PET-OMat-S (machine-learned potential) gives MnPSiO (Pmc2<sub>1</sub>) (remark: without LO-TO splitting) a highest zone-center phonon frequency of 983 cm⁻¹.
WC gives InBiS2 (R-3m) (remark: without LO-TO splitting) a highest zone-center phonon frequency of 329 cm⁻¹.